Simulation summary

* ScNbCN (space group P-3m1), 4 + 4 superlattice: PET-OMat-S (machine-learned potential) bulk modulus 228 GPa
* trigonal BaPb2 (space group P-3m1): PET-OMAD-S (machine-learned potential) bulk modulus 29 GPa
* monoclinic La2FeRuGe2 (space group P21/m), (2+2) SL: MACE-MPA-0 (machine-learned potential) bulk modulus 50 GPa
* LiPdAu (space group P-4m2), 2 + 2 superlattice: PET-MAD-S 1.6 (machine-learned potential) bulk modulus 91 GPa
* trigonal Rb2Zn2AsP (space group P-3m1), (2+2) SL: DFT (r2SCAN) bulk modulus 38 GPa
* trigonal Sr2VO3 (space group P-3m1): MACE-MPA-0 (machine-learned potential) (remark: not the ground state) bulk modulus 109 GPa
* monoclinic RuWCo2 (space group P2/m), (4+4) SL: PET-OMat-S (machine-learned potential) bulk modulus 250 GPa
* rhombohedral InBiTeSe (space group R3m), (1+1) SL: N12 bulk modulus 29 GPa
* tetragonal HfZrNi2Ge4 (space group P4mm): MACE-MPA-0 (machine-learned potential) bulk modulus 120 GPa
* Ta4FeCo (space group I422): MACE-MPA-0 (machine-learned potential) bulk modulus 241 GPa
* monoclinic Ta2MoWN2 (space group P21/m), (2+2) SL: PET-OMat-S (machine-learned potential) bulk modulus 309 GPa
* tetragonal TaAgCu2 (space group I4/mmm): EAM (force field) bulk modulus 120 GPa
* tetragonal AgGaSe2 (silver gallium selenide) (space group P-4m2): SevenNet-0+D3(BJ) (machine-learned potential) bulk modulus 53 GPa [experimental value: AgGaSe2 (chalcopyrite, I-42d): bulk modulus 54.8 GPa]
* CaAu2Sn2 (space group C2/m): PET-MAD-S 1.6 (machine-learned potential) bulk modulus 69 GPa
* tetragonal TiNbAl2 (space group P4/mmm), (2+2) SL: DFT-PBEsol bulk modulus 136 GPa
* Pt2AuZn (space group P4/mmm): PET-MAD-S 1.6 (machine-learned potential) bulk modulus 178 GPa